Calculated properties

crystal, theory, minimum Au distance at the step's foot [angstrom], Bader partial charge at the base of the step [e], magnitude of the Hirshfeld spin moment at the step's foot [Bohr magnetons]
single Zn atom adsorbed at the B step edge (triangular microfacet) of Au(111), r2SCAN+rVV10, 2.53, 0.55, 0.00